First-principles data

## OsGa (space group Pm-3m)
DFT (PBE) results
D_calc: 15.26 g cm⁻³
E_coh per atom: 5.39 eV atom⁻¹
density of states at the Fermi level: 0.77 per eV per atom

## NaLaOsH6 (space group F-43m)
r2SCAN meta-GGA results
D_calc: 6.05 g cm⁻³
energy relative to competing phases: -113 meV per atom
E_coh per atom: 3.61 eV atom⁻¹

## Na6BiSb (space group P4/nmm)
r²SCAN+rVV10 results
elastic shear modulus: 13 GPa
Young's modulus of elasticity: 33 GPa

## Cs2PdS2 (space group Immm)
r²SCAN+rVV10 results
formation energy: -1.09 eV atom⁻¹

## NaIn2CrF6 (space group Fm-3m)
DFT (PBE) results
D_calc: 4.42 g cm⁻³
energy relative to competing phases: -2 meV per atom
E_coh per atom: 3.99 eV atom⁻¹

## L12 Mn3Ge (space group Pm-3m)
DFT (PBE) results
formation energy: -0.04 eV atom⁻¹

## LaCoGe3 (space group I4mm)
DFT (PBE) results
magnetic moment: 0.00 μB/atom

## Cs2GeI2Br4 (space group I4/mmm)
r2SCAN meta-GGA results
formation energy: -1.17 eV atom⁻¹

## (PHI3)(PO2I2) (space group P1)
r²SCAN+D4 results
theoretical Eg (direct): 2.31 eV

## Tl4BaTe3 (space group P4/ncc)
r²SCAN+rVV10 results
bulk elastic modulus: 23 GPa

## FeGa2Se4 (space group P-42c)
r²SCAN+rVV10 results
magnetic moment: 0.00 μB/atom

## Li2CdPb (space group R-3m)
r2SCAN meta-GGA results
D_calc: 6.97 g cm⁻³
E_coh per atom: 2.04 eV atom⁻¹
density of states at the Fermi level: 0.28 per eV per atom

## Rb2PdH2 (space group I4/mmm)
HSE06 hybrid DFT results
theoretical Eg (direct): 2.04 eV

## Mn2CoNi (space group P4/mmm)
r2SCAN meta-GGA results
E_coh per atom: 4.21 eV atom⁻¹
density of states at the Fermi level: 0.34 per eV per atom

## terbium orthoniobate (space group Imm2)
r2SCAN meta-GGA results
formation energy: -3.25 eV atom⁻¹

## V3Re5B4 (space group Amm2)
r2SCAN meta-GGA results
V/N: 11.1 Å³ per atom

## CsMgNbO4 (space group F-43m)
r²SCAN+rVV10 results
theoretical band gap: 4.48 eV

## RhSBr (space group Pmmn)
HSE06 hybrid DFT results
theoretical band gap: 0.77 eV

## LuIr3Te6 (space group R-3)
r²SCAN+D4 results
magnetic moment: 0.00 μB/atom

## Na2NbSbO6 (space group R3)
r2SCAN meta-GGA results
theoretical band gap: 3.44 eV

## Li3BiS4 (space group I-42m)
HSE06 hybrid DFT results
theoretical Eg (direct): 2.18 eV
D_calc: 3.32 g cm⁻³
energy relative to competing phases: 127 meV per atom

## Na2FeO(PO4) (space group Pbcn)
r2SCAN meta-GGA results
D_calc: 3.33 g cm⁻³
E_coh per atom: 4.90 eV atom⁻¹

## K2AuP (space group Cmcm)
GW (G0W0@r²SCAN) results
theoretical band gap: 1.84 eV

## Rb3Lu3Te2S4 (space group P-3m1)
HSE06 hybrid DFT results
theoretical band gap: 1.21 eV

## Pb2FeWO6 (space group P21/c)
r²SCAN+rVV10 results
magnetic moment: 0.40 μB/atom

## Cs2TaOI5 (space group I4mm)
r²SCAN+rVV10 results
formation energy: -1.45 eV atom⁻¹

## Pd5PtCu2 (space group P4/nmm)
r2SCAN meta-GGA results
V/N: 14.2 Å³ per atom

## MgMnCl4 (space group P21212)
r²SCAN+U results
formation energy: -1.87 eV atom⁻¹

## Ce2AuN2Br (space group P4/nmm)
r2SCAN meta-GGA results
formation energy: -1.58 eV atom⁻¹

## TiMoN2 (space group P63/mmc), ISPIN = 1
r2SCAN meta-GGA results
bulk elastic modulus: 328 GPa

## samarium(II) telluride (space group Fm-3m)
DFT (PBE) results
formation energy: -1.38 eV atom⁻¹

## TlCu2InTe4 (space group I-4)
r2SCAN meta-GGA results
D_calc: 6.43 g cm⁻³
energy relative to competing phases: 16 meV per atom
E_coh per atom: 2.94 eV atom⁻¹
density of states at the Fermi level: 0.025 per eV per atom